First-principles data

Ru5Co in P-3m1, Cu substituting for Co, 25% Cu
functional: r2SCAN-L
average DOS within approximately ±0.4 eV of the Fermi level: 0.904 states/eV per atom
DOS spin polarization near E_F: -3.54 %
maximum atom-resolved spin moment: 1.360 μB

Ta2NbMo8(001) surface in C2/m, slab thickness = 13.7 Å
functional: HSE06 hybrid DFT
average DOS within approximately ±0.2 eV of the Fermi level: 0.515 states/eV per atom